Computed values

ZrHfO4, (010) slab, about 7 Å thick ({100} on the underlying tetragonal axes) by PBE => electron affinity (EA) 2.25 eV
BiCsF6, (11-20) slab, about 8 Å thick, with Br for the outermost F by HSE06@PBE => electron affinity (EA) 5.54 eV